- CdI2 in R3m, sheet, 1 layer: PBE+D3(BJ) formation energy -0.79 eV/atom
- C3 Ge1 Sn4 in P-43m: PBEsol formation energy 0.79 eV/atom